First-principles data

V6MoGe (space group Cmmm, orthorhombic) was studied in r²SCAN (remark: metallic, and in good metals electrons carry most of the heat), where its bulk over shear modulus equals 2.89, its longitudinal sound speed equals 6.38 km/s, its transverse sound speed equals 3.11 km/s, its mean sound speed equals 3.49 km/s, its Debye temperature equals 436 K and its minimum lattice thermal conductivity equals 1.2 W/(m K).